[r2SCAN+SOC] BaCaIn2AsP (C2/m) (remark: doubtful): electron effective mass = 0.18 m₀
[r2SCAN+rVV10] Cs2Ge2O3 (R-3m): E_f = -1.56 eV/atom
[HISS] CsZnBiBr₆ (P312, No. 149), lattice parameters set to CsCdBiBr₆ values: calculated lowest direct bandgap = 4.650 eV
[GW (G₀W₀@r2SCAN)] ordered Sn₀.₅Ge₀.₅O₂ (I4̄m2, No. 119): calculated energy band gap = 3.55 eV
[rMS-RPBEl] PtAu₂Zn (P4/mmm, No. 123): mean atomic volume = 15.6 Å3/atom
[PBEsol+U] KFeI₄ (P4̄, No. 81): highest spin magnetic moment among all atomic sites = 3.812 μ_B
[PET-OMat-S (machine-learned potential)] V₃Mo₃N₄ (P4mm, No. 99): Hill shear modulus = 118.6 GPa, E_VRH = 311.6 GPa, elastic tensor component C11 = 454.2 GPa, elastic tensor component C12 = 243.1 GPa, elastic tensor component C13 = 163.3 GPa, elastic tensor component C33 = 460.9 GPa
[MACE-MPA-0 (machine-learned potential)] LaYMn2Co2P4 (C222): lowest zone-centre optic mode frequency (negative when imaginary) = 91.61 cm-1